Simulation summary

crystal, symmetry, system, measured, method, remark, result
WFrCl7, P1, -, -, r2SCAN, the magnetic order is undecided, net magnetization 0.00 Bohr magnetons per atom
Rb4Ti2NH2OF15, P1, -, -, QSGW, -, minimum direct band gap (QSGW) 9.77 eV
Sn7Ni7Ta6(02-21) slab, R3, ISPIN = 1, -, r2SCAN, -, surface energy 1.93 J/m^2
ST12 germanium(102) slab, -, -, Ge (Fd-3m): surface energy 1.06 J/m² ({111} implied), r2SCAN, may be polar, surface energy 0.90 J/m^2
AlCuTeS, Cc, -, -, HSE06, -, computed E_gap 2.49 eV
AlPtMn2, I4/mmm, -, -, r2SCAN, -, average volume per atom 14.4 Å³ per atom
lanthanum tritelluride, Cmcm, -, -, r2SCAN+rVV10, -, net magnetization 0.00 Bohr magnetons per atom
ZnPdNa, P4/mmm, -, -, r2SCAN, -, net magnetization 0.00 Bohr magnetons per atom